First-principles data

Formula, Symmetry, Method, Formation energy [eV per atom], experimental value
tetragonal BiFPbS2, P4/nmm, vdW-DF3-opt2, -1.1, -
monoclinic I4K2Zn, P21, r²SCAN, -1.3, -
rhombohedral Ag4Sb2Sr, R-3m, r²SCAN, -0.4, -
trigonal CdI2, P-3m1, GGA-PBE, -0.6, "formation enthalpy -48 kcal/mol (CdI2 type, 298 K)"
tetragonal Br6CrMo, P42/m, r²SCAN+U+rVV10, -0.9, -
tetragonal LiMgTe2Tl, I-4m2, r²SCAN, -0.9, -
Sr3Ge2O4Se3, R3m, r²SCAN+rVV10, -2.2, -
hexagonal Ba5Bi3Br, P63/mcm, GGA-PBE, -1.2, -
monoclinic F8MnSb, C2, r²SCAN+U+rVV10, -2.5, -
LaCrSe3, Pnma, r²SCAN+rVV10, -1.6, -
monoclinic Ag2AuS2Tl, C2/m, r²SCAN+rVV10, -0.2, -
cubic Au2CrF6Li, Fm-3m, r²SCAN+U, -2.0, -
Li9Ir4Ga5, P-3m1, r²SCAN, -0.4, -
tetragonal Cl4Cs2ITl, P4/mmm, r²SCAN, -1.5, -
orthorhombic ReTaW2, Pnma, GGA-PBE, -0.1, -
cubic F6ScY, Fm-3m, PBE0, -4.3, -